crystal; system; method; remark; E_th (thermochemical, 0 K) [eV]
the gas-phase dissociative electron attachment e⁻ + GeCl3(NEt2) → GeCl2(NEt2)⁻ + Cl; -; ωB97M-V//ωB97X-D3(BJ); not checked against measurements; 0.70
electron-attachment-induced cleavage of vapor-phase TaOCl3 into neutral TaCl3 and the atomic oxygen anion; -; r2SCAN-D4//ωB97X-D3(BJ); "not checked against measurements; a ground state's spin is unsure"; 6.77
gas-phase dissociative electron attachment e⁻ + SiCpF3 → SiCpF2 + F⁻; -; PBE0-D3(BJ)//ωB97X-D3(BJ); not checked against measurements; 3.47
the gas-phase dissociative electron attachment e⁻ + RuO2H2 → Ru(O)H2 + O⁻; -; PBE0-D3(BJ)//ωB97X-D3(BJ); not checked against measurements; 3.76
the gas-phase dissociative ionization e⁻ + RuOBr → RuO + Br⁺ + 2 e⁻; -; r2SCAN-D4//ωB97X-D3(BJ); "not checked against measurements; a ground state's spin is unsure"; 15.03
gas-phase dissociative ionization e⁻ + TiF4(PMe3) → TiF4 + PMe3⁺ + 2 e⁻; -; B2GP-PLYP-D3(BJ)//ωB97X-D3(BJ); not checked against measurements; 8.43
gas-phase reaction e + Mo(PF3)4 → PF3⁺ + Mo(PF3)3 + 2e; -; B2GP-PLYP-D3(BJ)//ωB97X-D3(BJ); not checked against measurements; 12.88
gas-phase dissociative ionization e⁻ + Al(OEt)2 → Al(OEt)⁺ + OEt + 2 e⁻; -; ωB97M-V//ωB97X-D3(BJ); "not checked against measurements; a structure keeps a stray imaginary mode"; 11.19
the gas-phase dissociative ionization e⁻ + thd → (CH3)3CCCHC(O)C(CH3)3 + O⁺ + 2 e⁻; parent molecule: the neutral radical of the 2,2,6,6-tetramethyl-3,5-heptanedionato ligand; PBE0-D3(BJ)//ωB97X-D3(BJ); not checked against measurements; 19.14
gas-phase dissociative ionization e⁻ + Ni(NMe2)2 → Ni(NMe2)⁺ + NMe2 + 2 e⁻; -; PBE0-D3(BJ)//ωB97X-D3(BJ); "not checked against measurements; a ground state's spin is unsure"; 9.55
the gas-phase dissociative ionization e⁻ + OsF3 → OsF2 + F⁺ + 2 e⁻; -; ωB97M-V//ωB97X-D3(BJ); not checked against measurements; 21.23
gas-phase dissociative ionization e⁻ + AsHEt → AsH + C2H5⁺ + 2 e⁻; -; r2SCAN-D4//ωB97X-D3(BJ); not checked against measurements; 10.52
the gas-phase dissociative ionization e⁻ + Ru(CO)2(PMe3) → Ru(CO)2 + PMe3⁺ + 2 e⁻; -; PBE0-D3(BJ)//ωB97X-D3(BJ); not checked against measurements; 9.55
the gas-phase dissociative ionization e⁻ + TiCl2Br2 → TiCl2Br⁺ + Br + 2 e⁻; -; B2GP-PLYP-D3(BJ)//ωB97X-D3(BJ); not checked against measurements; 12.06
gas-phase dissociative ionization e⁻ + Co(EtCp)2 → Co(EtCp)⁺ + EtCp + 2 e⁻; -; B2GP-PLYP-D3(BJ)//ωB97X-D3(BJ); not checked against measurements; 10.68
gas-phase DEA reaction MoO(OH)2 + e⁻ → Mo(OH)2⁻ + O; -; CCSD(T)//ωB97X-D3(BJ); "not checked against measurements; some of this molecule's thresholds have a large triples correction; a ground state's spin is unsure"; 5.94